Simulation summary

Within RPBE//rev-vdW-DF2, SiHBr<sub>2</sub>* → SiHBr* + Br* on Mo(111) (remark: a reactant or product has no intact minimum; further bonds break past the saddle) is found to have an activation barrier relative to the adsorbed reactant of 0.15 eV. the reaction AlHCl* → AlCl* + H* on Ru(0001) was studied in RPBE//rev-vdW-DF2, where its activation barrier relative to the adsorbed reactant equals 0.05 eV. CH<sub>3</sub>CN(ads) → CH<sub>2</sub>CN(ads) + H(ads) on NiSi(111) with mixed Ni/Si termination was studied in rev-vdW-DF2 (remark: this method missed its lab check), where its activation barrier relative to the adsorbed reactant equals 1.08 eV and its transition-state energy relative to the gas-phase reactant equals -0.81 eV. the elementary step SiHI<sub>2</sub>* + * → SiI<sub>2</sub>* + H* on C54-TiSi<sub>2</sub>(111) with Si termination was studied in optB88-vdW//rev-vdW-DF2 (remark: the same calculation in rev-vdW-DF2 missed its lab check), where its activation barrier relative to the adsorbed reactant equals 0.32 eV.